Calculated properties

BaPbSr2Hf2S8 (Amm2, no. 38) | r²SCAN (remark: doubtful: the cell and its end members may not have kept one structure) | energy of mixing ΔE_mix (reference states: BaSrHfS4 and PbSrHfS4, both in space group Cmmm) -3.238 meV per atom